First-principles data

* LaPdAs (P6_3/mmc), Ge_As defect, 1 out of 8: BEEF-vdW (remark: doubtful: the average over energy may be far from the value at the Fermi level itself, and can even change the other way) density of states within about 0.4 eV of the Fermi energy 0.264 states/eV per atom
* NiTe5 (P2/m): DFT (r2SCAN) density of states within about 0.4 eV of the Fermi energy 0.435 states/eV per atom
* Ti5NbCN5 (P3m1), neutral C vacancy, 48-atom cell: GAM density of states within about 0.4 eV of the Fermi energy 0.415 states/eV per atom
* TaW3MoN5 (P3m1), neutral Mo_W defect (site 1 of 3), supercell of 40 atoms: r2SCAN+D3(BJ)-ATM density of states within about 0.4 eV of the Fermi energy 0.448 states/eV per atom
* VPd14Al (P4/mmm): DFT (PBEsol) density of states within about 0.4 eV of the Fermi energy 1.139 states/eV per atom
* MgScNi (P31m), Co substituting for Ni (9-fold site), 1 in 9: r2SCAN+rVV10 density of states within about 0.4 eV of the Fermi energy 0.773 states/eV per atom
* Al (I4/mmm), Cd substituting for Al, 1 in 36: DFT (r2SCAN) density of states within about 0.4 eV of the Fermi energy 0.380 states/eV per atom
* La3Ag3Zn8 (C2/m), Ba_La defect (site 1 of 2), 1 out of 6: vdW-DF density of states within about 0.4 eV of the Fermi energy 0.526 states/eV per atom